At the PBEsol ΔSCF on r2SCAN+rVV10 geometries level, a surface Ti atom (bonded to 4 O, and to O of the adsorbate; 1.5 Å below the adsorbate-free surface's top heavy atom) beside reacted butanal (turned into C4H9O2 (with OH from the slab, on Ti)) on hydroxylated (001) surface of anatase TiO$_{2}$ with 4.7 terminal OH groups per nm² (coverage 0.78 per nm²) (remark: the real surface's full reconstruction is left out; its calibration, in a metal, may not carry over; other products may be lower; less sure for a transition metal in a compound) shows a BE(Ti 2p3/2) relative to E$_{vac}$ of the surface prior to adsorption (single-line experimental calibration) of 462.72 eV.

According to r2SCAN ΔSCF on r2SCAN+rVV10 geometries, a surface Ti atom (bonded to 5 N, and to C of the adsorbate; 0.1 Å below the adsorbate-free surface's top heavy atom; one of 4 alike) beside reacted CF (split into C (on N and Ti) and F (on Ti)) on pristine TiN (100) facet (coverage 0.86 per nm²) (remark: its lab check passed, but had no case like this; its calibration, in a metal, may not carry over; other products may be lower) has a Ti 2p3/2 core-level binding energy relative to E$_{F}$ (calibrated against one experimental peak) of 454.89 eV.